At the r2SCAN level, Fe5Al2Si in I4/mmm shows a ρ of 6.33 g/cm3, an E_hull (compound itself excluded from the hull) of 85 meV per atom, a cohesive energy of 4.56 eV atom⁻¹ and a density of states at the Fermi energy of 0.50 per eV per atom.
According to r2SCAN, Fe₅Si₂B in I4/mcm, no. 140 has an atomic volume of 10.5 Å³ per atom.